- Fe1 In2 Ni9 (space group P4/mmm, tetragonal): DFT (r2SCAN) number of 5p electrons per indium atom in filled states 2.5, barycentre of the filled part of the In 5p band referenced to the Fermi energy -4.10 eV
- Cs2PuCl4F2 (space group C2/m): r²SCAN+rVV10 plutonium site moment 3.46 μB
- Ti2Ru5B4 (space group Pbam): DFT (r2SCAN) imaginary part of the dielectric constant due to interband transitions at 3 eV 27, imaginary part of the dielectric constant due to interband transitions at 5 eV 13
- Ba4 F10 Sn1 (space group I4/m, tetragonal): DFT (r2SCAN) formation energy from the elements -3.8 eV/atom
- RbHgRuBr6 (space group P312): r²SCAN+rVV10 in-plane (ab) hole effective mass 5.4 m_e, effective mass of holes in the c direction 36 m_e
- P1 Sb2 Sc4 Se1 (space group P2/m, monoclinic), 121Sb Mössbauer effect: DFT (r2SCAN) mean IS (vs. InSb) 1.34 mm/s
- Cd1 Ir1 O6 Sr3 (space group R3̄c, rhombohedral): DFT (r2SCAN) number of 4d electrons per cadmium atom in filled states 9.9, occupied Cd 4d band center relative to the valence band maximum -8.29 eV, number of 5d electrons per iridium atom in filled states 6.7, occupied Ir 5d band center relative to the valence band maximum -3.57 eV, number of 2p electrons per oxygen atom in filled states 5.2, occupied O 2p band center relative to the valence band maximum -3.56 eV
- Pu1 Rb1 Se4 (space group P4/nbm, tetragonal): r²SCAN+rVV10 net magnetization 0.0 μB/atom
- Mn2 Tm1 (space group P6₃/mmc, hexagonal): DFT (r2SCAN) imaginary part of the dielectric constant due to interband transitions at 0.5 eV 48, imaginary part of the dielectric constant due to interband transitions at 0.75 eV 39, imaginary part of the dielectric constant due to interband transitions at 1 eV 34, imaginary part of the dielectric constant due to interband transitions at 1.25 eV 31, imaginary part of the dielectric constant due to interband transitions at 1.5 eV 25, imaginary part of the dielectric constant due to interband transitions at 2 eV 17
- Co5 Cu1 O8 (space group R3̄m, rhombohedral): r²SCAN+U average Bader charge of Cu 1.42 e, average Bader charge of Co 1.46 e, average Bader charge of O -1.09 e
- Am1 Mn3 O12 Ra4 (space group R3̄m, rhombohedral): r²SCAN+U effective mass of electrons 43.00 m_e
- CsEu2I5 (space group P21/c): r²SCAN+rVV10 VBM offset between the two spin channels 2.36 eV, energy of the other spin channel's band edge above the conduction band minimum 0.43 eV
- Al3 Pt1 Rh2 Zr3 (space group P6̄2m, hexagonal): DFT (r2SCAN) CIE 1976 lightness 80, CIELAB a* (+ red, − green) 0.00, CIELAB b* 4, CIELAB chroma 4
- Ca8 Cu1 N2 (space group C2/m, monoclinic): DFT (r2SCAN) modulus of the nitrogen nuclear quadrupole coupling e²Qq/h 0.468 MHz, maximum nitrogen nuclear quadrupole resonance (NQR) frequency 0.388 MHz
- P1 S2 Se3 Y6 (space group C2/m, monoclinic): DFT (r2SCAN) mean Y Bader volume 15.7 Å3, mean P Bader volume 30.1 Å3, mean Se Bader volume 31.8 Å3, mean S Bader volume 27.4 Å3
- K2MnSi4O10 (space group P-1): r²SCAN+U shifted to the HSE06 gap optical absorption edge at 1 μm⁻¹ (direct transitions only) 5.63 eV, calculated optical absorption onset relative to E_g 1.48 eV, optical absorption edge at 10 μm⁻¹ (direct transitions only) 8.02 eV, absorption coefficient at 589 nm from direct transitions 0.00 per μm, ideal PCE at 0.5 μm absorber thickness (direct transitions only) 0.0 %
- Hf3 Mn1 Ru4 (space group P4/mmm, tetragonal), 99Ru Mössbauer effect: DFT (r2SCAN) mean IS (vs. metallic Ru) -0.14 mm/s
- Br5 Rb3 Tl2 (space group C2/m, monoclinic): r²SCAN+rVV10 formation energy from the elements -1.6 eV/atom
- Ti3Co5 (space group Cmmm): DFT (r2SCAN) C44 70.6 GPa, C55 92.1 GPa, C66 94.3 GPa
- As1 Cl6 K2 Rb1 (space group R3, rhombohedral): r²SCAN with spin–orbit coupling SOC-induced valence-band spin splitting 0.00 meV, conduction-band spin-orbit splitting Δ_SO 0.23 eV, energy separation of the spin-split conduction bands 10 meV, CB spin-splitting coefficient α 0.11 eV Å
- Ni1 Rh1 S4 (space group P2₁/c, monoclinic): DFT (r2SCAN) resistivity–mean free path product along the worst axis 43.4 ×10⁻¹⁶ Ω m²
- Ni6RhZn (space group P4/mmm): DFT (r2SCAN) electric field gradient (EFG) V_zz at rhodium nuclei -0.56 ×10²¹ V/m², rhodium electric field gradient (EFG) asymmetry parameter 0.00, electric field gradient (EFG) V_zz at zinc nuclei 0.24 ×10²¹ V/m², zinc electric field gradient (EFG) asymmetry parameter 0.00, modulus of the zinc nuclear quadrupole coupling e²Qq/h 0.706 MHz, maximum zinc nuclear quadrupole resonance (NQR) frequency 0.212 MHz
- As1 Hf2 Si1 Te2 (space group P4̄m2, tetragonal): r²SCAN+rVV10 (remark: metallic, and in good metals electrons carry most of the heat) κ_e at 300 K (Wiedemann–Franz, r2SCAN) 45 W/mK, K/μ 1.39, longitudinal speed of sound 3.40 km/s, shear-wave speed c_s 2.06 km/s, average sound velocity 2.28 km/s, θ_Debye 239 K, minimum lattice thermal conductivity 0.52 W/mK
- Al2 Ba1 Si2 (space group P3̄m1, trigonal): DFT (r2SCAN) formation energy from the elements -0.3 eV/atom